Simulation summary

bare TiN(100), reaction AlH3(NMe3) → AlH3* + NMe3* (AlH3(NMe3) = trihydrido(trimethylamine)aluminium) at a full inhibitor layer of aniline (bound by aniline → C6H6N* + ½ H2; 4.5 per nm²), 1.78 nm² cell, gas at 10 Pa by transition-state theory on r2SCAN+rVV10 (remark: not checked against measurements; a by-product's leaving isn't counted; a higher saddle may lie on the way; from a constrained structure, not a true saddle; its electronic state is in doubt; other bonds change too; the inhibitors move aside, over an unknown barrier; the product can fall back, so it assumes a further step that takes 1 s; with estimated vibrations) -> log10(net TOF / s⁻¹) at 150 °C, without competing reactions -24.3, log10(net TOF / s⁻¹) at 250 °C, without competing reactions -19.8, log10(net TOF / s⁻¹) at 350 °C, without competing reactions -18.5
a-HfO2 with a surface OH coverage of 6.7 per nm², reaction O-[C4H12NSi]* + MoCl5 → O-MoCl4* + [C4H12NSi]Cl at a full inhibitor layer of bis(dimethylamino)dimethylsilane (bound by SiMe2(NMe2)2 + H* → SiC4H12N* + C2H7N; 1.7 per nm²), less one molecule per cell,, 1.19 nm² supercell, gas pressure 10 Pa by transition-state theory on optB88-vdW//r2SCAN+rVV10 (remark: not checked against measurements; its electronic state is in doubt; one patch of a glass that a learned potential made; with estimated vibrations) -> decadic logarithm of the rate coefficient in s⁻¹ for reaction out of the adsorbed state at 400 °C 6.5
OH/NH-covered β-Si3N4(0001), with 6.0 OH nm⁻² and 6.0 NH nm⁻², MoCl5 adsorbed on a full inhibitor layer of bis(dimethylamino)dimethylsilane (bound by SiMe2(NMe2)2 + H* → SiC4H12N* + C2H7N; 2.0 per nm²), in-plane cell area 1.50 nm² by transition-state theory on HSE06-D3(BJ)//r2SCAN+rVV10 (remark: not checked against measurements; the slab has a lower form; with estimated vibrations) -> lg(k_des/s⁻¹), molecular desorption, T = 250 °C 12.3
bare W(110), H2O adsorbed on a full inhibitor layer of 1,3-dimethylimidazol-2-ylidene (bound by IMe → C5H7N2* + ½ H2; 3.4 per nm²), 1.48 nm² cell by transition-state theory on optB88-vdW//r2SCAN+rVV10 (remark: r2SCAN+rVV10 missed its lab check on layers' densities and losses) -> Arrhenius activation energy for molecular desorption (250 °C) 0.28 eV, lg(k_des/s⁻¹), molecular desorption, T = 150 °C 11.7, lg(k_des/s⁻¹), molecular desorption, T = 250 °C 12.3, lg(k_des/s⁻¹), molecular desorption, T = 350 °C 12.7, lg(k_des/s⁻¹), molecular desorption, T = 450 °C 13.0
Si-H-terminated α-cristobalite SiO2(101) (4.9 groups/nm²), Mo(CO)6 adsorbed, 1.63 nm² supercell, gas pressure 10 Pa by transition-state theory on rev-vdW-DF2//r2SCAN+rVV10 (remark: not checked against measurements) -> log10 of the equilibrium fractional coverage by the intact molecule at 250 °C, ignoring reactions -10.3
clean (0001) surface of ruthenium, tricarbonyl(trimethylenemethane)ruthenium adsorbed on a full inhibitor layer of 1-hexene (bound by BuCHCH2 → C6H11* + ½ H2; 4.4 per nm²), 1.57 nm² supercell, gas pressure 10 Pa by transition-state theory on optB88-vdW//r2SCAN+rVV10 (remark: not checked against measurements; with estimated vibrations) -> log10 of the equilibrium fractional coverage by the intact molecule at 250 °C, ignoring reactions -7.4
clean (100) surface of copper, reaction [C4H9S]* + HfCl4 → Cl* + [C4H9S]HfCl3 at a full inhibitor layer of butanethiol (bound by BuSH → C4H9S* + ½ H2; 5.9 per nm²), 1.01 nm² supercell, gas pressure 10 Pa by transition-state theory on optB88-vdW//r2SCAN+rVV10 (remark: not checked against measurements; a higher saddle may lie on the way; from a constrained structure, not a true saddle; the true top may be higher; with estimated vibrations) -> Arrhenius Ea of the reaction from the adsorbed state at 250 °C 2.42 eV, decadic logarithm of the rate coefficient in s⁻¹ for reaction out of the adsorbed state at 250 °C -10.3, base-10 logarithm of the reactive sticking coefficient, 250 °C -23.5
Si0.5Ge0.5(100)-(2×1) with the dangling bond of each dimer atom saturated by one H, reaction Ge-H* + B2H6 → Ge-B2H5* + H2, 1.22 nm² supercell, gas pressure 10 Pa by transition-state theory on rev-vdW-DF2//r2SCAN+rVV10 (remark: this method missed its lab check on sticking probabilities; one random arrangement of the alloy; other bonds change too) -> Arrhenius Ea of the reaction from the adsorbed state at 250 °C 1.19 eV, decadic logarithm of the rate coefficient in s⁻¹ for reaction out of the adsorbed state at 250 °C 0.6, decadic logarithm of the reverse reaction rate constant, k in s⁻¹, at 250 °C -1.2, base-10 logarithm of the reactive sticking coefficient, 250 °C -12.8